DFT results

crystal & space group & case & measured & theory & remark & surface energy γ [J m-2] \\
\hline
(010) Cu4Au surface & Immm, no. 71 & 7.1 Å thick & Cu0.8Au0.2 (alloy): mean surface energy = 1.16 J/m² (1123 K) & r2SCAN meta-GGA & - & 1.53 \\
(100) Pt7Ti surface & I4/mmm, no. 139 & 9.7 Å thick & - & SG4 & doubtful: it includes the strain energy of another functional's geometry & 2.45 \\
(101) Sn2Ta surface & I4/mcm, no. 140 & 8.6 Å thick & - & PET-OMat-S (machine-learned potential) & - & 0.99 \\
(100) In5Hf2 surface & P4/mbm, no. 127 & 15.3 Å thick & - & optB86b-vdW & doubtful: it includes the strain energy of another functional's geometry & 1.39 \\